PBEsol predicts that Tl3Cu5O4 (space group C2) has an average first-shell bond length around the Tl site of 2.675 Å.